chalcopyrite silver indium selenide / HSE06 / computed largest gap near EF: 0.934 eV / computed gap between the highest occupied and lowest unoccupied levels: 0.934 eV; vs measured: band gap 1.24 eV (chalcopyrite)
geikielite (MgTiO3) (R-3), Mn substituting for Ti, 1 in 14 / HSE06 / computed largest gap near EF: 4.366 eV / computed gap between the highest occupied and lowest unoccupied levels: 4.366 eV / net spin magnetisation per cell: 3 μ_B / largest on-site spin moment: 2.740 μ_B; vs measured: undoped MgTiO3 (geikielite, R-3): band gap 3.7 eV
CuB2SnO6 (P-1) / DD-RSH-CAM (remark: doubtful) / computed largest gap near EF: 6.248 eV
Cs2CuF6K (Fm-3m, cubic), fluorine-site sulfur (SF), sublattice concentration 1/24 / N12 (remark: doubtful: the moment doesn't fit the electron count, so bands are partly filled on this k-mesh) / computed largest gap near EF: 0.672 eV / computed gap between the highest occupied and lowest unoccupied levels: 0.000 eV
Be2O7SiY2 (P-421m, tetragonal) / HSE06 / computed largest gap near EF: 7.002 eV / computed gap between the highest occupied and lowest unoccupied levels: 7.002 eV
HfS6Sn2, free-standing 2D crystal / sX-LDA / computed largest gap near EF: 1.506 eV / computed gap between the highest occupied and lowest unoccupied levels: 1.506 eV
CsGdS2 (P63/mmc, hexagonal) / DD-r²SCANH / computed largest gap near EF: 3.339 eV / computed gap between the highest occupied and lowest unoccupied levels: 3.339 eV / largest on-site spin moment: 7.029 μ_B
Cd2HgS6Zn3 (Pm, monoclinic), neutral mercury self-interstitial (Hg_i), 24-atom simulation cell / DD-RSH-CAM+SOC / computed largest gap near EF: 1.453 eV / computed gap between the highest occupied and lowest unoccupied levels: 1.453 eV
AlGa5N4P2 (R3, rhombohedral), gallium-site boron (BGa) (next to 4 N), sublattice concentration 1/10 / HSE03 / computed largest gap near EF: 1.365 eV / computed gap between the highest occupied and lowest unoccupied levels: 1.365 eV
BiGeSbTe4 (P2, monoclinic) / HSE06 / computed largest gap near EF: 0.206 eV / computed gap between the highest occupied and lowest unoccupied levels: 0.206 eV; vs measured: BiGeSbTe4 (trigonal, R-3m): band gap 0.2 eV
åkermanite-type CuO7Si2Sr2 / HSE06 (remark: doubtful) / computed largest gap near EF: 3.712 eV
lithium trivanadate (LiV3O8) (P21/m, monoclinic) / sX-LDA / computed largest gap near EF: 3.035 eV / computed gap between the highest occupied and lowest unoccupied levels: 3.035 eV